Computed values

According to GGA-PBE, 4H hexagonal elemental silver has a C13 of 65.10 GPa, a C33 of 154.7 GPa and a C44 of 26.50 GPa.

According to r²SCAN, hexagonal tantalum diboride has a C13 of 208.7 GPa, a C33 of 465.8 GPa, a C44 of 215.8 GPa, a Poisson's ratio (Hill) of 0.235, a longitudinal acoustic velocity (polycrystalline average) of 6.919 km/s and an isotropic aggregate VS of 4.072 km/s.

At the DFT-LDA level, sulphur [P3121, No. 152] (remark: doubtful: it relaxed to a cell whose proportions differ from the given one's by over 8%) shows a C13 of 25.00 GPa, a C33 of 142.2 GPa, a C44 of 27.34 GPa and a Poisson's ratio (Hill) of 0.272. In experiments on S (amorphous, glassy), the Poisson's ratio is 0.379 (273 K).

According to GGA-PBE, Cs2PbSnCl6 [P4/mmm, No. 123] has a C13 of 8.84 GPa, a C33 of 49.86 GPa and a C44 of 5.41 GPa.

At the GGA-PBE level, zinc silicon nitride [R3m, No. 160] shows a C13 of 80.69 GPa, a C33 of 341.0 GPa and a C44 of 75.39 GPa.

According to PBE+D3(BJ), Al4TeSeS2 [P3m1] has a C13 of 9.58 GPa, a C33 of 35.38 GPa and a C44 of 9.48 GPa.

According to GGA-PBEsol, cesium azide [P4/mmm, No. 123] has a C13 of 10.93 GPa, a C33 of 51.71 GPa, a C44 of 1.61 GPa and a Poisson's ratio (Hill) of 0.365.

According to GGA-PBEsol, Bi2InGaO6 [P-6m2, No. 187] has a C13 of 127.4 GPa, a C33 of 194.5 GPa and a C44 of 67.59 GPa.

According to r²SCAN, Ga2AlP2As [P3m1, No. 156] has a C13 of 38.73 GPa, a C33 of 173.2 GPa, a C44 of 46.17 GPa, a Poisson's ratio (Hill) of 0.240, an empirical Vickers hardness estimate of 7.920 GPa and a longitudinal acoustic velocity (polycrystalline average) of 6.218 km/s.

According to DFT-LDA, PbZrO2Se [P4/mmm, No. 123] has a C13 of 28.84 GPa, a C33 of 172.5 GPa, a C44 of 22.16 GPa, a Poisson's ratio (Hill) of 0.295, a longitudinal acoustic velocity (polycrystalline average) of 5.107 km/s and an isotropic aggregate VS of 2.756 km/s.

According to GGA-PBEsol, Al4As3Sb [P3m1, No. 156] has a C13 of 33.61 GPa, a C33 of 136.6 GPa, a C44 of 27.70 GPa, a Poisson's ratio (Hill) of 0.277, an empirical Vickers hardness estimate of 5.227 GPa and a longitudinal acoustic velocity (polycrystalline average) of 5.391 km/s.

According to GGA-PBE, BaAl2HfO6 [P4/mmm] has a C13 of 104.0 GPa, a C33 of 316.7 GPa, a C44 of 134.1 GPa, a Poisson's ratio (Hill) of 0.239, a longitudinal acoustic velocity (polycrystalline average) of 6.894 km/s and an isotropic aggregate VS of 4.037 km/s.

At the GGA-PBEsol level, HfTiN2 [P4/mmm, No. 123] shows a C13 of 120.7 GPa, a C33 of 630.0 GPa, a C44 of 141.6 GPa, a Poisson's ratio (Hill) of 0.239, a longitudinal acoustic velocity (polycrystalline average) of 7.223 km/s and an isotropic aggregate VS of 4.228 km/s.

According to r²SCAN, B2PN [P-4m2, No. 115] has a C13 of 110.6 GPa, a C33 of 520.9 GPa and a C44 of 250.6 GPa.

According to r²SCAN, PbTaAsO6 [P312, No. 149] has a C13 of 67.18 GPa, a C33 of 120.8 GPa, a C44 of 44.21 GPa, a Poisson's ratio (Hill) of 0.317, a longitudinal acoustic velocity (polycrystalline average) of 4.937 km/s and an isotropic aggregate VS of 2.558 km/s.

According to GGA-PBE, SrCuO2 [P4/mmm] (on the lattice of CaCuO2) has a C13 of 89.27 GPa, a C33 of 235.7 GPa, a C44 of 78.72 GPa, a Poisson's ratio (Hill) of 0.272, a longitudinal acoustic velocity (polycrystalline average) of 6.883 km/s and an isotropic aggregate VS of 3.854 km/s.

At the PBE+D3(BJ) level, InGaSe2 [R3m, No. 160] shows a C13 of 12.61 GPa, a C33 of 36.63 GPa and a C44 of 11.50 GPa.

According to rVV10, cadmium(II) iodide [P42/nmc, No. 137] has a C13 of 13.49 GPa, a C33 of 19.44 GPa, a C44 of 8.14 GPa and a Poisson's ratio (Hill) of 0.337. Measurements on CdI2 (CdI2 type, P-3m1) find a Poisson's ratio of 0.305 (298 K, Hill average from single-crystal constants, Brillouin scattering).

At the GGA-PBEsol level, AuTa [P4/mmm, No. 123] shows a C13 of 182.6 GPa, a C33 of 316.6 GPa, a C44 of 131.9 GPa, a Poisson's ratio (Hill) of 0.331, a longitudinal acoustic velocity (polycrystalline average) of 4.232 km/s and an isotropic aggregate VS of 2.129 km/s.

At the GGA-PBEsol level, GaAl3As3P [R3m, No. 160] shows a C13 of 38.78 GPa, a C33 of 147.1 GPa, a C44 of 36.93 GPa, a Poisson's ratio (Hill) of 0.265, an empirical Vickers hardness estimate of 6.336 GPa and a longitudinal acoustic velocity (polycrystalline average) of 5.876 km/s.

According to GGA-PBEsol, Mg5ZnSe6 [P4/mmm, No. 123] has a C13 of 37.04 GPa, a C33 of 128.8 GPa and a C44 of 43.11 GPa.

According to GGA-PBEsol, CsCdP3O6 [R3, No. 146] has a C13 of 21.67 GPa, a C33 of 135.9 GPa, a C44 of 21.44 GPa, a Poisson's ratio (Hill) of 0.286, a longitudinal acoustic velocity (polycrystalline average) of 4.193 km/s and an isotropic aggregate VS of 2.295 km/s.

According to GGA-PBEsol, AgCu3O2 [R-3m, No. 166] has a C13 of 84.63 GPa, a C33 of 109.1 GPa, a C44 of 6.14 GPa, a Poisson's ratio (Hill) of 0.443, a longitudinal acoustic velocity (polycrystalline average) of 3.936 km/s and an isotropic aggregate VS of 1.264 km/s.

According to r²SCAN, Zr2CP [P4/mmm, No. 123] has a C13 of 64.20 GPa, a C33 of 398.6 GPa, a C44 of 93.22 GPa, a Poisson's ratio (Hill) of 0.221, a longitudinal acoustic velocity (polycrystalline average) of 7.514 km/s and an isotropic aggregate VS of 4.495 km/s.

At the GGA-PBE level, Ag3IBr2 [P-3m1, No. 164] shows a C13 of 31.16 GPa, a C33 of 46.83 GPa and a C44 of 9.34 GPa.

At the r²SCAN level, NbZrCN [P4/mmm] shows a C13 of 127.0 GPa, a C33 of 543.5 GPa, a C44 of 148.4 GPa, a Poisson's ratio (Hill) of 0.235, a longitudinal acoustic velocity (polycrystalline average) of 8.392 km/s and an isotropic aggregate VS of 4.941 km/s.

At the DFT-LDA level, Pb2SnGe [P-4m2, No. 115] shows a C13 of 33.73 GPa, a C33 of 56.69 GPa, a C44 of 22.05 GPa, a Poisson's ratio (Hill) of 0.320, a longitudinal acoustic velocity (polycrystalline average) of 2.963 km/s and an isotropic aggregate VS of 1.525 km/s.

At the GGA-PBE level, CaMgSeTe [R3m, No. 160] shows a C13 of 28.98 GPa, a C33 of 83.67 GPa and a C44 of 28.85 GPa.

At the GGA-PBEsol level, KTlCl2 [P-3m1, No. 164] shows a C13 of 16.37 GPa, a C33 of 38.66 GPa, a C44 of 13.04 GPa, a Poisson's ratio (Hill) of 0.326, a longitudinal acoustic velocity (polycrystalline average) of 2.739 km/s and an isotropic aggregate VS of 1.392 km/s.

At the GGA-PBEsol level, InGaAl2O6 [P-3m1, No. 164] shows a C13 of 124.1 GPa, a C33 of 324.0 GPa, a C44 of 117.6 GPa, a Poisson's ratio (Hill) of 0.297, a longitudinal acoustic velocity (polycrystalline average) of 7.751 km/s and an isotropic aggregate VS of 4.163 km/s.

At the rVV10 level, Pb3BrI5 [P3m1, No. 156] shows a C13 of 13.17 GPa, a C33 of 23.69 GPa, a C44 of 7.84 GPa and a Poisson's ratio (Hill) of 0.318.

At the GGA-PBEsol level, InAlO3 [R-3c, No. 167] shows a C13 of 95.46 GPa, a C33 of 304.4 GPa, a C44 of 93.05 GPa, a Poisson's ratio (Hill) of 0.328, a longitudinal acoustic velocity (polycrystalline average) of 6.867 km/s and an isotropic aggregate VS of 3.474 km/s.